Computed values

Calculations on the Nb8Ni (100) surface [I4/mmm, No. 139] (film thickness 9.6 Å) with r2SCAN yield an electron work function of 3.6 eV. Calculations on the Au2SnBi (100) surface [Pmmn, No. 59] (film thickness 8.8 Å) with PBEsol yield an electron work function of 4.4 eV. With PBEsol, we obtain for the SrLa4Te5 (100) surface [I4/mmm, No. 139] (film thickness 4.5 Å) an electron work function of 2.8 eV. With HSE06, we obtain for the (0001) surface of Sc4RhNi2 [R-3m] (7.2 Å film) an electron work function of 2.7 eV. Calculations on the CrNi2 (001) surface [I4/mmm, No. 139] (film thickness 5.3 Å) with PBEsol yield an electron work function of 4.5 eV. Calculations on the ZrV4Ru5 (110) surface [P4/mmm, No. 123] (film thickness 6.3 Å) with optB88-vdW yield an electron work function of 4.3 eV. With mTASK, we obtain for the SrMg2Ag (001) surface [Cmcm, No. 63] (film thickness 12.6 Å) an electron work function of 2.9 eV. Calculations on the VNiGe (010) surface [Pnma, No. 62] (film thickness 3.6 Å) with HSEsol yield an electron work function of 4.6 eV. With PBEsol, we obtain for the CrRh3 (311) surface [Pm-3m, No. 221] (film thickness 4.5 Å) an electron work function of 5.0 eV. Calculations on the Ca3YZr2N6 (010) surface [C2/m, No. 12] (film thickness 5.0 Å) with HSE06 yield an electron work function of 4.0 eV. Calculations on the Al2B3As3Sb2 (010) surface [Imm2, No. 44] (film thickness 3.7 Å) with r2SCAN+D3(BJ) (remark: doubtful: the cells may differ in a second way, such as a distortion that only some of them made, so their differences needn't come from the stated change) yield an electron work function of 4.9 eV. Calculations on the (100) surface of LaTi2Ga4 [I4/mmm] (3.4 Å film) with PBEsol yield an electron work function of 4.5 eV.